First-principles data

formula  space group  case  method  remark  result
4H-Ag  P63/mmc  -3% uniaxial strain along [0001], other dimensions held  mBEEF  -  density of states within about 0.2 eV of the Fermi level 0.265 states/eV per atom; mean Fermi velocity 14.20 10⁵ m/s
Mg2Y3Sn  P-3m1  -  PBEsol  -  density of states within about 0.2 eV of the Fermi level 0.741 states/eV per atom; shear modulus (Hill average) 28.42 GPa; Young's modulus (Hill average) 72.54 GPa; elastic constant C11 111.1 GPa; elastic constant C12 34.11 GPa; elastic constant C13 18.40 GPa
SnPtS3Te  P3m1  -  r2SCAN-L  -  density of states within about 0.2 eV of the Fermi level 0.243 states/eV per atom
WAs2  C2/m, no. 12  (100) plane strained biaxially by +2.4%, remaining dimensions unchanged  LDA  -  density of states within about 0.2 eV of the Fermi level 0.393 states/eV per atom; energy relative to the unstrained cell 21.31 meV/atom; mean in-plane stress, positive in tension 8.293 GPa
Ti2TaC  P63/mmc  at 5 GPa  HSE03  -  density of states within about 0.2 eV of the Fermi level 0.694 states/eV per atom
Sr2Zn3Ge5  P-4m2, no. 115  -  BEEF-vdW  doubtful  density of states within about 0.2 eV of the Fermi level 0.361 states/eV per atom
ordered Hf0.5Ti0.5PdGe2  P4mm, no. 99  at the lattice parameters of HfTiNi2Ge4  HSE06  -  density of states within about 0.2 eV of the Fermi level 0.345 states/eV per atom; shear modulus (Hill average) 83.14 GPa; Young's modulus (Hill average) 216.8 GPa; elastic constant C11 268.6 GPa; elastic constant C12 156.5 GPa; elastic constant C13 130.3 GPa
Ag2CuAlSe4  I-4, no. 82  +3.6% strain applied along the [001] axis  r2SCAN  -  density of states within about 0.2 eV of the Fermi level 0.751 states/eV per atom; energy relative to the unstrained cell 1.897 meV/atom; uniaxial stress, positive in tension 0.844 GPa